DFT results

Rh(acac)2 adsorbed on Si-terminated MnP-type RhSi(011) (axes b < a < c), acac: acetylacetonate by rev-vdW-DF2 -> minimum adsorbate–surface Rh–Si distance 2.22 Å, nearest-neighbor distance from adsorbate Rh to surface Rh 2.67 Å, minimum adsorbate–surface O–Si distance 1.71 Å, maximum C–C bond distance in the adsorbate 1.50 Å, largest Rh-O bond length inside the adsorbate 2.11 Å, largest C-O bond length inside the adsorbate 1.33 Å